- cubic carbon (Fd-3m, cubic), B on an interstitial site at the Shockley partial with a 90° angle between Burgers vector and dislocation line, Burgers vector 1/6⟨112⟩, line along ⟨110⟩, glide plane (111), core structure: glide set, with the double-period reconstruction, one defect per 10.1 Å of line: r²SCAN B nearest-neighbour distance at the dislocation core (q = 0) 1.54 Å, q_Löwdin(B) at the dislocation core, defect charge q = 0 0.06 e, distance of the lowest-energy site from the dislocation core centre, charge state 0 2.2 Å, ΔV/V (Voronoi) of its most favorable site in the clean core (q = 0) -3.5 %
- cubic gallium monoarsenide (F-43m, cubic), Ga-site B at the 30° As-core Shockley partial, Burgers vector 1/6⟨112⟩, line along ⟨110⟩, glide plane (111), core structure: glide set, with its core atoms paired along the line, one defect per 16.0 Å of line: r²SCAN B nearest-neighbour distance at the dislocation core (q = 0) 2.11 Å, q_Löwdin(B) at the dislocation core, defect charge q = 0 -0.39 e, distance of the lowest-energy site from the dislocation core centre, charge state 0 6.7 Å, ΔV/V (Voronoi) of its most favorable site in the clean core (q = 0) -2.8 %